DFT results

We ran r2SCAN+U on CrReF₇ (I4mm) and found that its formation energy is -2.47 eV/atom. When In₂Te₂Se (Imm2) is calculated with r2SCAN+rVV10, the volume is 33.8 Å³/atom. When Ca₂Ni₃F₁₅ (R3) is calculated with r2SCAN+U, the formation energy is -2.40 eV/atom. When LuYCu₂Te₄ (P2/m) is calculated with HSE06 hybrid DFT, the calculated least direct gap is 1.09 eV. When Si₂AsPH₂ (P2₁) is calculated with HSE06 hybrid DFT, the calculated least direct gap is 3.07 eV. We ran GGA-PBE on NaTiSi2O6 (C2/c) and found that its net magnetic moment is 0.10 μB/atom. When ZrNbSi (I4/mmm) is calculated with r2SCAN meta-GGA, the density is 6.48 g/cm³, the energy above competing phases is 6 meV/atom, the cohesive energy is 6.40 eV/atom and the states at Fermi level is 0.45 per eV per atom. We ran r2SCAN+rVV10 on CsNaBe₂O₃ (Cm) and found that its density is 3.45 g/cm³, its energy above competing phases is 52 meV/atom and its cohesive energy is 4.90 eV/atom. We ran GGA-PBE on KLi2FeO4 (I-42m) and found that its largest atomic moment is 1.98 μB, its magnetisation is 0.34 T and its lead of parallel spins over the best other order is 1.1 meV per magnetic atom. When Ti6PtGe (Pm-3) is calculated with r2SCAN meta-GGA, the bulk modulus is 148 GPa, the shear modulus is 72 GPa and the Young's modulus is 185 GPa. When YHfFe₄ (F4̄3m) is calculated with r2SCAN meta-GGA, the largest atomic moment is 2.53 μB, the magnetisation is 0.88 T and the size of the spin polarisation at Fermi level is 0.0 %. We ran r2SCAN meta-GGA on CsAuI2Cl (I4/mmm) and found that its volume is 38.9 Å³/atom. When IrSi (P2₁3) is calculated with r2SCAN meta-GGA, the shear modulus is 95.1 GPa and the Young's modulus is 255 GPa. We ran PET-MAD, harmonic (on a structure that the potential relaxed and DFT didn't) on Ni2Te (R-3m) and found that its lowest optical phonon at Γ (negative if imaginary) by a learned potential is 59 cm⁻¹, its highest phonon at Γ without the LO shift by a learned potential is 266 cm⁻¹, its lowest phonon among the waves that double the cell (negative if imaginary) by a learned potential is -30 cm⁻¹, its most imaginary phonon (negative, or 0 if there is none) by a learned potential is -30 cm⁻¹ and its top of the phonon spectrum by a learned potential is 272 cm⁻¹. We ran GGA-PBE on BeF₂ (I4̄2d) and found that its density is 1.89 g/cm³, its energy above competing phases is -1926 meV/atom and its cohesive energy is 5.27 eV/atom. In the lab, BeF2 (amorphous) shows a density of 1.986 g/cm³ (298 K). In the lab, BeF2 (phase not stated) shows a cohesive energy of 1502 kJ/mol (atomization energy of the solid, per formula unit). We ran GGA-PBE on Cr3Os (Pm-3n) and found that its calculated band gap is 0.00 eV. Measurements on Cr3Os (Pm-3n) find a band gap of 0 eV (A15, a metal, no gap). We ran r2SCAN+U+rVV10 on Mn₃Cl₅F (P1̄) and found that its formation energy is -1.80 eV/atom. When LuHf2TaO8 (P1) is calculated with GW (G0W0 from r2SCAN), the calculated band gap is 5.63 eV. We ran HSE06 hybrid DFT on BeCrN₂ (R3m) and found that its calculated least direct gap is 1.89 eV. When Tb₅O₄(SeO₃)₂Cl₃ (C2/m) is calculated with HSE06 hybrid DFT (remark: 4f levels left out), the calculated band gap is 5.59 eV. We ran GGA-PBE on ScZrCuZn (F4̄3m) and found that its net magnetic moment is 0.23 μB/atom. We ran r2SCAN+U on Na₃Mn₂O₅ (P1) and found that its volume is 10.5 Å³/atom. When Cu₂Mg₂Se₂S (R3̄m) is calculated with HSEsol, the formation energy is -0.95 eV/atom. When BaFe₂HgAs₂ (P4mm) is calculated with the learned potential PET-OMATPES, at its own relaxed structure and not DFT's, the volume in a learned potential, at its own relaxed structure is 22.19 Å³ per atom, the formation energy in a learned potential, at its own relaxed structures is -0.414 eV per atom and the energy above rivals in a learned potential, at its own relaxed structures is 89 meV per atom.